| Crystal | Case | Method | Result |
|---|---|---|---|
| gaseous P(vinyl)⁻ | doublet, rearranged, anion of: vinylphosphorus | ωB97X-D3(BJ) | shortest P–C distance 1.777 angstrom |
| gaseous PMe2(tBu) | - | PBE0-D3(BJ) | shortest P-C bond length (center to ligand) 1.840 angstrom; longest P–C distance from central atom to ligand 1.879 angstrom; IAO charge on the central P 0.53 e; net atomic charge of the central phosphorus atom by Bader partitioning 1.47 e |
| gaseous PMe2(iPr)⁺ | doublet, cation of: isopropyldimethylphosphine | ωB97X-D3(BJ) | shortest center-to-ligand P-C distance 1.790 angstrom; longest centre–ligand distance r_max(P–C) 1.809 angstrom; θ_min(C–P–C) 112 degrees; widest angle at phosphorus between two P–C bonds 114 degrees |